{"formula": "Mg2Rh2Si", "sg": "#127", "case": "(100) face, 12.1 Å thick", "xc": "DFT-r2SCAN", "mean nearest-neighbour (NN) spacing [angstrom]": 2.439, "geometric slab thickness excluding atomic radii [angstrom]": 10.97, "shortest interatomic distance [angstrom]": 2.202}
{"formula": "ordered PtS0.75Se1.25", "case": "two-dimensional crystal", "xc": "DFT-HSE06", "remark": "doubtful", "ionization potential [eV]": 6.1}
{"formula": "Mg3Ir2RhIn3", "sg": "#189", "case": "(10-10) face, 19.9 Å thick", "xc": "SCAN+rVV10", "DOS near EF (about ±0.2 eV) [states/eV per atom]": 0.401}
{"formula": "Rh3CuZn2", "sg": "#65", "xc": "DFT-PBEsol", "volume [Å3/atom]": 13}
{"formula": "MnAu2Zn", "sg": "#225", "case": "(110) face, 6.6 Å thick", "xc": "DFT-PBEsol", "DOS near EF (about ±0.2 eV) [states/eV per atom]": 0.410, "spin polarization near the Fermi level [%]": -18.08, "largest on-site spin moment [μ_B]": 4.144}
{"formula": "Pd4Ge4SeS3", "sg": "#1", "xc": "DFT-r2SCAN", "volume [Å3/atom]": 18}
{"formula": "La2WO6", "sg": "#14", "xc": "CHGNet 0.3.0 (machine-learned potential)", "bulk modulus B0 [GPa]": 52}
{"formula": "MgCd3Zn2Te2S4", "sg": "#8", "xc": "DFT-HSE06", "enthalpy of mixing ΔH_mix from the Cm end members MgCd3Zn2S6 and MgCd3Zn2Te6 [meV per atom]": 30.25}
{"formula": "NaAlSe2", "sg": "#12", "case": "(001) face, 16.9 Å thick", "xc": "TM", "ionization potential [eV]": 6.3}
{"formula": "La3Ga4Cl", "sg": "#140", "case": "Al(Ga) defect, 1-in-16 replacement", "xc": "DFT-r2SCAN", "lattice parameter along the a axis [angstrom]": 8.204, "c-axis lattice parameter [angstrom]": 11.44, "average distance from the impurity site to the 3 nearest atoms [angstrom]": 2.640, "volumetric strain based on volume per atom [%]": 0.258}
{"formula": "Pb6S5Te", "sg": "C2/m", "case": "(100) surface, 10.4 Å film", "xc": "DFT-HSE06", "specific surface energy [J m⁻²]": 0.3}
{"formula": "TaW3S2Se6", "sg": "#25", "case": "Te(Se) defect (site 1 of 3), 1-in-12 replacement", "xc": "r²SCAN+rVV10", "lattice parameter along the a axis [angstrom]": 3.322, "b-axis lattice constant [angstrom]": 12.95, "c-axis lattice parameter [angstrom]": 5.756, "average distance from the impurity site to the 3 nearest atoms [angstrom]": 2.707, "volumetric strain based on volume per atom [%]": 1.579}
{"formula": "TaRh", "sg": "#129", "xc": "BEEF-vdW", "DOS near EF (about ±0.4 eV) [states/eV per atom]": 0.852}
{"formula": "Co2Al5", "sg": "#194", "case": "Ag(Co) defect (12-fold site), 1-in-8 replacement", "xc": "DFT-r2SCAN", "substitutional energy [eV]": 2.0}
{"formula": "CoCrP2", "sg": "#11", "case": "(001) face, 17.3 Å thick", "xc": "HSE03", "DOS near EF (about ±0.2 eV) [states/eV per atom]": 0.518}
{"formula": "Bi2S3O12", "sg": "C2/c", "case": "As substituting for Bi, 1 in 4", "xc": "DFT-r2SCAN", "lattice parameter along the a axis [angstrom]": 17.30, "b-axis lattice constant [angstrom]": 6.778, "c-axis lattice parameter [angstrom]": 8.465, "volumetric strain based on volume per atom [%]": 0.303}
{"formula": "Mg2Ir2Si", "sg": "#127", "case": "(100) face, 12.2 Å thick", "xc": "DFT-PBEsol", "specific surface energy [J m⁻²]": 2.0}
{"formula": "MgCdCoAs2O8", "sg": "P1", "xc": "HSEsol", "remark": "doubtful: it includes the strain energy of another functional's geometry", "enthalpy of mixing ΔH_mix from the P-1 end members Mg2CoAs2O8 and Cd2CoAs2O8 [meV per atom]": -3.505}
{"formula": "Nb3WCN3", "sg": "#156", "case": "B(N) defect (site 1 of 3), 1-in-12 replacement", "xc": "DFT-r2SCAN", "substitutional energy [eV]": 3.3}
{"formula": "La4AuAg2Ga", "sg": "R-3m", "case": "(11-20) surface, 7.9 Å film", "xc": "DFT-HSE06", "calculated band-gap energy [eV]": 0.0}
{"formula": "SnGe3Si10", "sg": "#8", "case": "Sn(Ge)^{×} defect (site 2 of 3), 28-site supercell", "xc": "GFN1-xTB (tight binding)", "calculated energy gap between occupied and unoccupied states [eV]": 0.125}
{"formula": "HfTiV2Se8", "sg": "#12", "case": "two-dimensional crystal, 2-layer-thick film", "xc": "r²SCAN+D3(BJ)", "net magnetization [Bohr magnetons per atom]": 0.2}
{"formula": "ordered RhAl0.5Ga0.5", "sg": "#4", "xc": "DFT-r2SCAN", "calculated band-gap energy [eV]": 0.0}
{"formula": "HfTaNbN3", "sg": "P3m1", "xc": "HSEsol", "DOS near EF (about ±0.4 eV) [states/eV per atom]": 0.212}
{"formula": "ordered RhAs0.5Sb0.5", "sg": "#14", "case": "(001) face, 8.7 Å thick", "xc": "EV93", "DOS near EF (about ±0.2 eV) [states/eV per atom]": 0.664}
{"formula": "Li3RhH4", "sg": "Cmcm", "case": "neutral H vacancy (site 2 of 2), 48-atom cell", "xc": "DFT-r2SCAN", "calculated largest gap near EF [eV]": 0.468, "calculated energy gap between occupied and unoccupied states [eV]": 0.468}
{"formula": "TaNi5", "sg": "#65", "case": "Ti(Ta) defect, 1-in-6 replacement", "xc": "DFT-r2SCAN", "DOS near EF (about ±0.4 eV) [states/eV per atom]": 0.911}
{"formula": "Ca2PN3", "sg": "Cmce", "case": "(001) surface, 11.2 Å film", "xc": "AM05", "ionization potential [eV]": 3.7}
{"formula": "V2In", "sg": "#139", "xc": "DFT-PBEsol", "bulk modulus B0 [GPa]": 147}
{"formula": "Hf2Ti3Al2C3", "sg": "R-3m", "xc": "SG4", "DOS near EF (about ±0.4 eV) [states/eV per atom]": 0.338}
{"formula": "CrMo2Co5", "sg": "#65", "xc": "DFT-r2SCAN", "remark": "doubtful", "DOS near EF (about ±0.4 eV) [states/eV per atom]": 0.763, "spin polarization near the Fermi level [%]": -0.95, "GH [GPa]": 109.0, "E_VRH [GPa]": 268.6, "largest on-site spin moment [μ_B]": 1.700, "ν (Hill average)": 0.232}
{"formula": "ordered In0.2Al0.8P", "sg": "#8", "case": "Se(P) defect (site 2 of 5), Se doping level: 10%", "xc": "AM05", "calculated largest gap near EF [eV]": 1.494, "calculated energy gap between occupied and unoccupied states [eV]": 0.000}